Calculated properties

Crystal & Symmetry & Case & Functional & Remark & Result \\
\hline
ZrO$_2$ (zirconia) & P2$_1$/c & baddeleyite structure, axes a < b < c, β = 99°, in tension along [001], other stresses relaxed & DFT (r2SCAN) & - & transverse strain along [010] at 8.1% tensile strain -2.8 % \\
zinc-blende gallium arsenide & - & tellurium-on-arsenic substitution paired with an arsenic monovacancy, charge +2, atom: As with 4 Ga at 2.40 to 2.49 Å, 4.0 Å from the defect & HSE06 ΔSCF on r2SCAN geometries & such values missed their lab check; one k-point can split like atoms by about 0.3 eV & ΔBE(As 3d) vs. defect-free bulk 0.64 eV \\
Si$_3$N$_4$ (silicon nitride) & - & PKA on the Si sublattice, β-Si3N4 structure, bonded to 4 N, 182-atom cell at 0 K, kicked along [-0.54 0.06 0.49 -1], 34° from pointing at a bonded neighbour, on a line that passes 0.3 Å from the Si atom 3.0 Å ahead, one trajectory after a recoil of 97.2 eV & DFT (r2SCAN) & not checked against measurements & stored defect energy after relaxation 20.05 eV \\
additional O atom in a-W$_2$C & - & in one cell, at the most stable site, with nearby atoms W 2.02, W 2.05, W 2.09, W 2.16 Å away, without zero-point energy & DFT (r2SCAN) & not checked against measurements; a most stable site has a host atom moved to another place, and a lower one may have been missed; a learned potential made the glass & incorporation energy per atom at the most stable site (triplet O$_2$ gas reference) -2.86 eV \\